First-principles data

B5N4As [Imm2, #44] by TASK -> density of states within about 0.4 eV of the Fermi level 0.015 states/eV per atom
MgRh2Si (magnesium rhodium silicide) [Fm-3m, #225] by OFR2 -> density of states within about 0.4 eV of the Fermi level 0.364 states/eV per atom
Pt4InP [P4/mmm] by PBEsol -> density of states within about 0.4 eV of the Fermi level 0.324 states/eV per atom
GeSiC3 [Cm, #8], P_C center (site 6 of 6), on 1 of 18 sublattice sites by HSE06 -> density of states within about 0.4 eV of the Fermi level 0.094 states/eV per atom
Sc-Pd-Ni-Ga compound ScPdNiGa [F-43m, #216], Ti_Sc center, on 1 of 8 sublattice sites by r2SCAN -> density of states within about 0.4 eV of the Fermi level 0.578 states/eV per atom
MoSi7C8 [I-4m2], neutral C vacancy (next to 1 Mo and 3 Si), 32-atom cell by PBEsol -> density of states within about 0.4 eV of the Fermi level 0.222 states/eV per atom, spin polarisation near the Fermi level 11.80 %, net spin moment of the cell 1.836 μB, largest spin moment on one atom 0.647 μB
Y2Pd5Si2 (yttrium palladium silicide) [P4/mmm, #123] by HSE06 -> density of states within about 0.4 eV of the Fermi level 0.267 states/eV per atom
La2Fe2CoPtB4 [C222, #21] by HSEsol (remark: doubtful: the average over energy may be far from the value at the Fermi level itself, and can even change the other way) -> density of states within about 0.4 eV of the Fermi level 0.253 states/eV per atom
Ba2Zn4Ga3Ge (barium zinc gallium germanide) [C222, #21], neutral V_Ga center (5-fold site), periodic cell with 30 atoms by HSE06 -> density of states within about 0.4 eV of the Fermi level 0.376 states/eV per atom
UWB4 (uranium tungsten boride) [Cmmm, #65], neutral V_B center (site 1 of 3), periodic cell with 24 atoms by OFR2 -> density of states within about 0.4 eV of the Fermi level 0.783 states/eV per atom, spin polarisation near the Fermi level 19.02 %, largest spin moment on one atom 1.004 μB
VCrMnGe (vanadium chromium manganese germanide) [F-43m, #216], neutral vanadium on the Ge site, periodic cell with 32 atoms by r2SCAN (remark: doubtful) -> density of states within about 0.4 eV of the Fermi level 0.487 states/eV per atom, spin polarisation near the Fermi level -77.62 %, net spin moment of the cell 15 μB, largest spin moment on one atom 1.962 μB
V7Ru [Im-3m], neutral Ru-on-V antisite (next to 2 Ru and 6 V), 32-atom cell by HISS -> density of states within about 0.4 eV of the Fermi level 0.911 states/eV per atom
ZrAgZn2 [Cmcm] by HSEsol -> density of states within about 0.4 eV of the Fermi level 0.405 states/eV per atom
Mo-Al compound MoAl12 [Im-3, #204], Co_Al center, 8.33% Co substitution by LDA -> density of states within about 0.4 eV of the Fermi level 0.485 states/eV per atom
Fe-Cu-Al-In compound Fe2Cu4Al5In3 [C2, #5] by r2SCAN -> density of states within about 0.4 eV of the Fermi level 0.304 states/eV per atom, spin polarisation near the Fermi level -31.04 %, largest spin moment on one atom 1.895 μB
Zr2VSe6 [R-3] by r²SCAN+D3(BJ) -> density of states within about 0.4 eV of the Fermi level 0.459 states/eV per atom, spin polarisation near the Fermi level 73.32 %, largest spin moment on one atom 1.514 μB
Pt2Si3 (platinum silicide) [P6_3/mmc, #194], As_Si center (6-fold site), on 1 of 24 sublattice sites by r2SCAN -> density of states within about 0.4 eV of the Fermi level 0.282 states/eV per atom
W-Mo compound W5Mo3 [P4/mmm, #123], neutral V_W center (site 2 of 3), periodic cell with 32 atoms by r²SCAN+rVV10 -> density of states within about 0.4 eV of the Fermi level 0.547 states/eV per atom
Sc2Ru12P7 [P-6], Cl substituting for P (7-fold site), 1 in 14 by HSEsol -> density of states within about 0.4 eV of the Fermi level 0.228 states/eV per atom
spinel MgTi2O4 by PBEsol -> density of states within about 0.4 eV of the Fermi level 0.567 states/eV per atom, spin polarisation near the Fermi level 6.16 %, largest spin moment on one atom 0.099 μB
La-Ag-Sn compound La5Ag2Sn [I4/mcm, #140], K_La center (12-fold site), on 1 of 20 sublattice sites by HSE06 -> density of states within about 0.4 eV of the Fermi level 0.955 states/eV per atom
IrCo3Si2 (iridium cobalt silicide) [Pmc2_1, #26] by PBEsol -> density of states within about 0.4 eV of the Fermi level 0.874 states/eV per atom, spin polarisation near the Fermi level -6.87 %, largest spin moment on one atom 0.583 μB
Mn8InCo15Si8 (manganese indium cobalt silicide) [F-43m, #216] by PBEsol -> density of states within about 0.4 eV of the Fermi level 0.406 states/eV per atom, spin polarisation near the Fermi level 39.88 %, largest spin moment on one atom 2.978 μB
In-Sn compound In4Sn [C2/m, #12] by vdW-DF3-opt1 -> density of states within about 0.4 eV of the Fermi level 0.474 states/eV per atom